AM05 predicts that CdCrMnO<sub>4</sub> (cadmium chromium manganese oxide) [C2/c, #15] (remark: doubtful: it includes the strain energy of another functional's geometry) has an enthalpy of formation of -1.6 eV atom⁻¹.
PBE+SOC predicts that HfSiC2 [P63mc] has an enthalpy of formation of -0.1 eV atom⁻¹.
DFT (LDA) predicts that AlBN<sub>2</sub> [Amm2, #38] (remark: doubtful: it includes the strain energy of another functional's geometry) has an enthalpy of formation of -1.2 eV atom⁻¹.
MS2 predicts that intermetallic TaNbAl<sub>6</sub> [C2/m, #12] (remark: doubtful: it includes the strain energy of another functional's geometry) has an enthalpy of formation of -0.4 eV atom⁻¹.
PBE+U predicts that Ni<sub>3</sub>O<sub>8</sub>PbTe [Fdd2, #43] has an enthalpy of formation of -1.2 eV atom⁻¹.
DFT (PBE) predicts that intermetallic GaSn [Imm2, #44] has an enthalpy of formation of 0.1 eV atom⁻¹.
DFT (r2SCAN) gives Sr<sub>2</sub>BiTaO<sub>6</sub> (strontium bismuth tantalum oxide) [P4/mmm, #123] an enthalpy of formation of -2.5 eV atom⁻¹.
DFT (LDA) predicts that MoSe<sub>5</sub>Te<sub>3</sub>W<sub>3</sub> [Pm, #6] (remark: doubtful: it includes the strain energy of another functional's geometry) has an enthalpy of formation of -0.4 eV atom⁻¹.
DFT (PBE) gives LiCaTiH<sub>6</sub> (lithium calcium titanium hydride) [F-43m, #216] an enthalpy of formation of -0.2 eV atom⁻¹.
MACE-MPA-0 (machine-learned potential) predicts that Sc<sub>6</sub>TiTe<sub>2</sub> (scandium titanium telluride) [P-62m, #189] has an enthalpy of formation of -0.5 eV atom⁻¹.
DFT (LDA) predicts that BaFe<sub>2</sub>Te<sub>3</sub> (barium iron telluride) [Cmcm, #63] (remark: doubtful) has an enthalpy of formation of -0.4 eV atom⁻¹.
MACE-MPA-0 (machine-learned potential) predicts that YGa2AlAs4 [Pm] has an enthalpy of formation of -0.5 eV atom⁻¹.
SevenNet-l3i5 (machine-learned potential) gives intermetallic CoCu<sub>2</sub>Al<sub>2</sub> [R3m, #160] an enthalpy of formation of -0.1 eV atom⁻¹.
PBE+U predicts that EuHfSSe<sub>2</sub> [Pnma, #62] has an enthalpy of formation of -2.0 eV atom⁻¹.
DFT (PBE) predicts that CdHgZnTe<sub>3</sub> (cadmium mercury zinc telluride) [Cm, #8] (Cm-type order, 57% pairs of dissimilar atoms) has an enthalpy of formation of -0.4 eV atom⁻¹.
DFT (PBEsol) predicts that Ge<sub>2</sub>HfO<sub>8</sub>Zr [I-4, #82] has an enthalpy of formation of -2.7 eV atom⁻¹.